Task: estimate the DFT (r2SCAN) result for Pt$_2$RhGe (space group Fmmm, no. 69).
Answer: signed spin polarisation of the current (majority +, minority −) 0.00 %, smallest principal value of the plasma frequency tensor 2.78 eV, max. eigenvalue of the ω$_p$ tensor 3.31 eV, resistivity scaling figure of merit ρ$_0$ × λ 13.8 10⁻¹⁶ Ω m², ρλ figure of merit along the optimum axis 11.7 10⁻¹⁶ Ω m² and ρλ along the worst axis 18.0 10⁻¹⁶ Ω m²

Task: estimate the DFT (r2SCAN) result for Pr2Ni2Cd (space group P4/mbm).
Answer: signed spin polarisation of the current (majority +, minority −) 0.00 %, smallest principal value of the plasma frequency tensor 3.20 eV, max. eigenvalue of the ω$_p$ tensor 3.79 eV, resistivity scaling figure of merit ρ$_0$ × λ 17.9 10⁻¹⁶ Ω m², ρλ figure of merit along the optimum axis 13.6 10⁻¹⁶ Ω m² and ρλ along the worst axis 21.3 10⁻¹⁶ Ω m²

Task: estimate the DFT (r2SCAN) result for CaCu4P3 (space group P4/mmm).
Answer: signed spin polarisation of the current (majority +, minority −) 0.00 %, smallest principal value of the plasma frequency tensor 4.13 eV, max. eigenvalue of the ω$_p$ tensor 4.43 eV, resistivity scaling figure of merit ρ$_0$ × λ 17.8 10⁻¹⁶ Ω m², ρλ figure of merit along the optimum axis 15.9 10⁻¹⁶ Ω m² and ρλ along the worst axis 18.9 10⁻¹⁶ Ω m²

Task: estimate the DFT (r2SCAN) result for Pd2InSe3 (space group P-3m1).
Answer: signed spin polarisation of the current (majority +, minority −) 0.00 %, smallest principal value of the plasma frequency tensor 2.59 eV, max. eigenvalue of the ω$_p$ tensor 3.22 eV, resistivity scaling figure of merit ρ$_0$ × λ 25.5 10⁻¹⁶ Ω m², ρλ figure of merit along the optimum axis 23.1 10⁻¹⁶ Ω m² and ρλ along the worst axis 32.1 10⁻¹⁶ Ω m²